With r2SCAN, we obtain for Rh4SnTe3 [P63/mmc] a bulk elastic modulus of 138 GPa.